DFT results

amorphous oxide with a metal composition of In:Ga:Zn = 2:3:1, O atom (bonded to 1 In and 2 Ga; 3.26 Å from the defect) at an O vacancy (charge +2; the missing O was bonded to 1 In, 2 Ga and 1 Zn; nearest metals Zn at 2.2 Å, Ga at 2.3 Å, Ga at 2.3 Å, In at 2.5 Å and Ga at 3.3 Å)
functional: r²SCAN
remark: not checked against measurements; a learned potential made the glass; includes a lasting rearrangement of the glass; without the cell's charged background, about 0.2 eV higher per unit of positive charge; with the core hole its sign may differ
O 1s BE shift (initial state only) vs. mean O BE of the defect-free film: -0.06 eV
initial-state contribution to the O 1s binding energy shift, referenced to the same atom with no defect present: 0.01 eV